DFT results

Compound, Space group, Functional, C11 [GPa], C12 [GPa], C13 [GPa], C33 [GPa], C44 [GPa]
AgNaSn2F6, R3, DFT-PBEsol, 47.63, 35.95, 28.88, 73.79, 10.40